{"formula": "tetragonal Ni3Cu4", "sg": "No. 139", "case": "neutral H(i) defect, 35-atom cell", "xc": "r²SCAN", "max. displacement of host atoms [Å]": 0.067}